DFT results

With PBEsol+DMFT, we obtain for HfVPb3S10 (P3m1, trigonal) a maximum dynamically screened moment of a d shell in the paramagnetic state of 1.512 μ_B, a highest instantaneous on-site magnetic moment of the d electrons of 2.195 μ_B and a ratio of the quasiparticle effective mass to the band mass of 2.598.
Calculations on ordered CsCaP0.5As0.5 (I-4m2, tetragonal) with MACE-MPA-0 (machine-learned potential) yield a G_VRH of 10.78 GPa, a VRH-averaged elastic modulus E of 27.64 GPa, a maximum zone-centre vibrational frequency of the computational cell of 243.2 cm⁻¹, a ΔE relative to the P4mm configuration of 0.092 meV per atom, a ν (Hill average) of 0.281 and an aggregate compressional wave velocity V_P of 3.166 km s⁻¹.
With r2SCAN+D3(BJ), we obtain for Ta2HfS2Se4 (P3m1, trigonal) (P = 3 GPa) a relative volume variation of -6.152 %.
Calculations on PbSb2O6 (P-31m) (+1.5% uniaxial strain along [1-100]) with DFT-PBEsol yield a CBM effective mass of 0.41 m_0.
With DFT-HSE06, we obtain for SrFe2Se4 (I4/m, tetragonal) (under biaxial strain of +2.4% in the (001) plane, other dimensions fixed) a net spin moment of 0.86 μ_B/atom.
Calculations on Sc6MnZnN2 (R32) with DFT-PBEsol yield a volume per atom of 16.4 Å³ per atom.
Calculations on MnTiZr6 (P-6m2) with DFT-r2SCAN yield a volume per atom of 21.7 Å³ per atom.
With DFT-r2SCAN, we obtain for Sc3FeGa3Ge2 (P-62m) (+2% biaxial strain in the (10-10) plane, other dimensions held) an average nearest-neighbour interatomic distance of 2.603 Å, a shortest Ga–neighbor distance in the first coordination shell of 2.541 Å and a largest Ga–ligand distance in the first coordination shell of 2.690 Å.
With PET-MAD-S 1.6 (machine-learned potential), we obtain for Hg3Mg3SSe5 (P3m1) (remark: without LO-TO splitting) a highest phonon wavenumber at q = 0 (without LO–TO splitting) of 315 cm⁻¹.
Calculations on Mg2TaN3 (C2/c, monoclinic) (-0.75% strain applied along the [010] axis) with DFT-HSE06 yield a computed E_g (direct) of 3.442 eV, a directionally averaged hole effective mass (harmonic mean) of 0.588 m_0, an energy relative to the unstrained structure of 0.270 meV per atom and a uniaxial stress σ (positive in tension) of -0.858 GPa.
With MACE-MPA-0 (machine-learned potential), we obtain for BaZrPd2Sb2 (P-3m1, trigonal) (+3% (0001) biaxial strain) a volume per atom of 26.1 Å³ per atom.
With DFT-HSE06, we obtain for VCo (P4/nmm, tetragonal) (remark: doubtful) a net spin moment of 0.55 μ_B/atom.